DFT results

formula & system & method & remark & ground-state Bader charge of Ge [e] & net Bader charge of the core-ionized germanium atom, core-hole charge included [e] \\
\hline
Ge(100)-(2×1), with one OH and one H on each dimer, and every OH on the same side of the row & surface Ge atom (bonded to H and 2 Ge, and to C of the adsorbate; 1.5 Å below the adsorbate-free surface's top heavy atom) beside reacted C2H4 (inserted into a surface Ge-Ge bond), coverage 0.78 per nm² & r2SCAN on r2SCAN+rVV10 geometries & other products may be lower & 0.66 & 0.41 \\